With r2SCAN meta-GGA, we obtain for a two-dimensional crystal of CdCl2 (#166) (1 layer thick) an electron affinity of 3.68 eV. With PBEsol+D3(BJ), we obtain for In2GaAl3P3As3 (#8) a hole mass (harmonic mean over directions) of 0.209 m_e. Calculations on a Hf dopant on a Nb site (site 1 of 3) in ordered Ta0.5Nb0.5P (#8) (substituted fraction x = 1/9) with revPBE yield a density of states within about 0.4 eV of the Fermi level of 0.252 states/eV per atom. Calculations on fcc Cu (111) (22.6 Å thick) with PW91 yield a density of states within about 0.2 eV of the Fermi level of 0.312 states/eV per atom. With MACE-MPA-0 (machine-learned potential), we obtain for HfZr2N3 (#139) a lowest optical phonon at the zone centre (negative if imaginary) of 106.6 cm⁻¹. Calculations on a sheet of Ga2SeS (P3m1) (3 layers) with PBE+D3(BJ) (remark: doubtful) yield an ionization energy of 5.65 eV. With PBE+D3, we obtain for Al7InP2As2Sb4 (Cm) a mean electron effective mass of 0.19 m_e. Calculations on a neutral Ge interstitial in ordered Ge1.5Si1.5N4 (#146) (28-atom supercell) with DFT (PBEsol) yield a largest shift of a host atom of 1.343 Å. With SevenNet-0 (machine-learned potential), we obtain for a neutral missing In atom in In2GaAlO6 (#187) (30-atom supercell, referenced to the pure elements) a formation energy of 7.75 eV. Calculations on Zr2CN (110) (#123) (9.2 Å thick) with r2SCAN meta-GGA (remark: doubtful: it includes the strain energy of another functional's geometry) yield a surface energy of 1.51 J/m2. With DFT (PBEsol), we obtain for AlGa2As3 (11-20) (#156) (8.0 Å thick) an ionization energy of 5.13 eV. With DFT (PBEsol), we obtain for a (001)-oriented slab of KI (≈10-Å-thick layer) a lattice constant a of 4.944 Å, a mean distance to the nearest neighbour of 3.474 Å and a height between the outermost atoms of 7.056 Å.